r2SCAN+rVV10 run on PaICl [C2/m] finished: average volume per atom = 29 Å³/atom
HSE run on (111) Ca₃MgTe₄ surface [P4/mmm], terminated by CaTe over CaTe and MgTe, from the bulk band edges finished: conduction band minimum below the vacuum level = 2.8 eV
r²SCAN run on Y0.5Bi0.5VO4 [I41/amd], random alloy finished: heat of formation = -2.7 eV per atom
HSE run on sapphire (aluminium oxide), fluorine-on-oxygen substitution neighboring hydrogen in an interstitial position (F_{O}–Hᵢ) finished: trap level E_t − E_v (+2/0) = 4.93 eV, trap depth E_c − E_t (+2/0) = 3.18 eV, trap level E_t − E_v (0/-2) = 7.73 eV, trap depth E_c − E_t (0/-2) = 0.38 eV
r2SCAN with HSE06 band edges run on hexagonal magnesium boronitride, boron on the nitrogen site (BN), on the 4e position, fractional coordinates 0, 0, 0.08 (remark: further charges may be stable) finished: trap level E_t − E_v (-1/-2) = 2.50 eV, trap depth E_c − E_t (-1/-2) = 0.04 eV
r²SCAN run on (100) iron tetraboride surface [Pnnm], terminated by a half layer of B over B finished: displacement of surface boron atoms away from the middle of the slab = -0.19 Å
r²SCAN run on (010) Co₆Ge₂B surface [Amm2], terminated by Co over Ge finished: mean in-plane tensile surface stress = 2.8 N/m
HSE run on low quartz (silicon dioxide), carbon-on-oxygen substitution neighboring an oxygen-site vacancy (CO–VO) (remark: C_O–v_O(+2) has rearranged away from the named sites; the host may rearrange around C_O–v_O(+2); a lower state of C_O–v_O(+2) may be missing; C_O–v_O(+2) may not be converged; C_O–v_O(+1) has rearranged away from the named sites) finished: trap level E_t − E_v (+2/+1) = 1.07 eV, trap depth E_c − E_t (+2/+1) = 6.71 eV
r2SCAN with HSE06 band edges run on NaPbB₅O₉ [P2₁/c], sodium-site vacancy (VNa), under the most favorable growth conditions for the defect (remark: further charges may be stable) finished: defect formation energy E^f for a mid-gap Fermi level = 0.23 eV
r2SCAN+rVV10 run on (010) Ca(H₂PO₄)₂·H₂O surface [P1̄], terminated by H over a half layer of O, H, O, H and O finished: surface formation energy = 0.3 J m⁻²
DD-RSH-CAM run on xenotime-type scandium orthophosphate, magnesium-on-scandium substitution (MgSc) (remark: further charges may be stable) finished: trap level E_t − E_v (0/-1) = 1.49 eV, trap depth E_c − E_t (0/-1) = 7.38 eV
r²SCAN run on (110) magnesium heptaboride surface [Imma], terminated by a half layer of B over B and, on the other side, terminated by a half layer of B over Mg finished: mean surface energy γ = 2.90 J m⁻², mean surface stress (f_xx + f_yy)/2 (tension positive) = 1.3 N/m